First-principles data

Compound	Symmetry	Case	Functional	Computed minimum direct energy gap [eV]
Cs2PdBr4	I4/mmm	-	HSE06	2.970
anhydrite (CaO4S)	Cmcm	uniaxially strained by -0.8% along [100]	HSE06	8.629